HSE06, as a correction to r2SCAN+rVV10 run on Pt4Br5F11 in P1, (100) surface (remark: from the mean of two unlike faces) finished: IP (HSE06) = 9.04 eV, EA (HSE06) = 6.54 eV
HSE06, as a correction to r2SCAN+rVV10 run on Li2(NH3)2Te in C2/m, (001) surface finished: IP (HSE06) = 3.17 eV, EA (HSE06) = 0.01 eV
HSE06, as a correction to r2SCAN+rVV10 run on GeO₆Si₂ in Pnma, no. 62, (100) face, against: GaAs finished: IP (HSE06) = 9.61 eV, EA (HSE06) = 3.58 eV
HSE06, as a correction to r2SCAN+rVV10 run on Ca4Bi9CdSbO30 in P312, (0001) surface finished: IP (HSE06) = 8.93 eV, HSE06 electron affinity of the most stable surface = 6.55 eV
HSE06, as a correction to r2SCAN+rVV10 run on MoO₆W in Pmn2₁, no. 31, (010) face finished: IP (HSE06) = 9.21 eV, EA (HSE06) = 6.61 eV
HSE06, as a correction to r2SCAN+rVV10 run on ClF₂In in Imma, no. 74, (010) face (remark: about 0.5 eV more on a face of like energy) finished: IP (HSE06) = 9.20 eV, EA (HSE06) = 6.02 eV
HSE06, as a correction to r2SCAN+rVV10 run on C₁₆GeSi₁₅ in P3m1, no. 156, (10-10) face, against: water finished: IP (HSE06) = 5.80 eV, EA (HSE06) = 2.99 eV
HSE06, as a correction to r2SCAN+rVV10 run on CsSrSb in Pnma, (100) surface (remark: edges about 0.3 eV deeper on a face of like energy) finished: IP (HSE06) = 2.68 eV, HSE06 electron affinity of the most stable surface = 0.49 eV
HSE06, as a correction to r2SCAN+rVV10 run on AsO₅Sb in C2/c, no. 15, (110) face finished: IP (HSE06) = 11.63 eV
HSE06, as a correction to r2SCAN+rVV10 run on CuF₂₀In₄Sb in P-1, no. 2, (001) face finished: IP (HSE06) = 12.38 eV, HSE06 electron affinity of the most stable surface = 9.19 eV
HSE06, with the vacuum from r2SCAN+rVV10 run on GaHgIO₆ in P-31c, no. 163, (0001) face finished: IP (HSE06) = 7.93 eV, EA (HSE06) = 5.77 eV
HSE06, as a correction to r2SCAN+rVV10 run on Bi₂CaO₆ in P-31m, no. 162, (0001) face finished: IP (HSE06) = 7.26 eV, HSE06 electron affinity of the most stable surface = 4.61 eV